Simulation summary

r²SCAN run on HfTa2Nb5N8 (P1), neutral N vacancy (site 2 of 8), 32-atom cell finished: density of states within about 0.4 eV of the Fermi level = 0.258 states/eV per atom
r2SCAN+rVV10 run on Sc2In2GaN5(1 1 0) (C2/m, no. 12), thickness t = 12.1 Å finished: surface energy = 2.40 J/m2
DD-RSH-CAM run on YZn3N3 (P6_3/mmc, no. 194), N-site As (As_N) (6-fold site), site fraction 1/18 finished: calculated widest gap near the Fermi level = 1.865 eV, calculated gap between filled and empty levels = 1.865 eV
MVS run on stibioclaudetite (SbAsO3) (P2_1/c, no. 14), Sb-site Pb (Pb_Sb), site fraction 1/8 finished: net spin moment of the cell = 1.034 μB, largest spin moment on one atom = 0.220 μB
r²SCAN run on Ti8Ir2AgAu (I4/mmm) finished: formation energy = -0.51 eV/atom
PBEsol run on Ca2Cr3O8(1 1 0) (C2/m, no. 12), thickness t = 10.2 Å finished: net magnetic moment = 0.46 μB/atom
SevenNet-l3i5 (machine-learned potential) run on MnCoPd2Ni8 (P-1, no. 2) finished: bulk modulus = 168 GPa
LDA run on γ-Ge3N4 (Fd-3m, no. 227), Ge-site W (W_Ge) (6-fold site), site fraction 1/24 (remark: doubtful: it includes the strain energy of another functional's geometry) finished: substitution energy = 1.54 eV
r²SCAN run on Zr3Ta2AlC2(11-20) (P3m1, no. 156), thickness t = 4.7 Å finished: surface energy = 2.35 J/m2
PBEsol run on ScAuSi(11-20) (P-6m2, no. 187), thickness t = 4.2 Å finished: surface energy = 1.63 J/m2
SevenNet-0 (machine-learned potential) run on MoCo2Ni (Fmmm) finished: bulk modulus = 237 GPa
EV93 run on Yb2O2Se (P-3m1) finished: onset of strong absorption (10 per μm) = 4.413 eV, reflectance at 589 nm = 17.09 %, refractive index at 589 nm = 2.409, extinction coefficient at 589 nm = 0.000, refractive index at 193 nm = 3.081, extinction coefficient at 193 nm = 1.375
r²SCAN run on Ba4GaO (Pmn2_1, no. 31) finished: lattice constant a = 10.96 Å, lattice constant b = 7.741 Å, lattice constant c = 5.748 Å
r²SCAN run on Pd2Si (P31m, no. 157), Si-site Ga (Ga_Si) (site 2 of 2), site fraction 1/9 finished: lattice constant a = 6.493 Å, lattice constant c = 3.501 Å, mean distance from the doped site to its 9 nearest neighbours = 2.644 Å, change in volume per atom = 0.591 %
r²SCAN run on BeAl6P2As5 (C2, no. 5), middle pair finished: calculated widest gap near the Fermi level = 1.568 eV, calculated gap between filled and empty levels = 0.000 eV
MS1 run on Ag2Cr2SiS6 (C2/m, no. 12) (remark: not the ground state; doubtful: it includes the strain energy of another functional's geometry) finished: formation energy = -0.62 eV/atom
r2SCAN+D4+SOC run on MgBrAt (C2/m) finished: mean electron effective mass = 0.22 m_e
r²SCAN run on Ba2H3I (P-3m1), (11-20) surface, 11.1 Å film finished: calculated band gap = 2.91 eV
WC run on Ba2SO (P-4m2, no. 115) (remark: doubtful: it includes the strain energy of another functional's geometry) finished: energy of mixing from BaO and BaS in the F-43m structure = 47.70 meV/atom
PBEsol run on PtAu2 (I4/mmm, no. 139), Pt-site Fe (Fe_Pt), site fraction 1/9 (remark: doubtful) finished: substitution energy = 0.17 eV
r²SCAN run on LaYBiTe (R3m, no. 160), Te-site P (P_Te), site fraction 1/7 finished: substitution energy = -0.24 eV
r²SCAN run on SrGa4O7 (C2/c, no. 15), O-site H (H_O) (site 4 of 4), site fraction 1/14 finished: calculated widest gap near the Fermi level = 3.717 eV, calculated gap between filled and empty levels = 0.000 eV
optB88-vdW run on CaNi4Sn6 (I-42m) finished: calculated band gap = 0.00 eV
MACE-MPA-0 (machine-learned potential) run on Ti2Pt2Se7Te (Pm, no. 6), neutral Se vacancy (V_Se) (site 6 of 7), supercell size: 24 atoms, reference: pure elements (remark: doubtful: it includes the strain energy of another functional's geometry) finished: formation energy = 1.57 eV